Computed values

* ZnNaP in #194: DD-r2SCANH theoretical width of the largest electronic gap close to E_F 2.297 eV, theoretical occupied-unoccupied gap 2.297 eV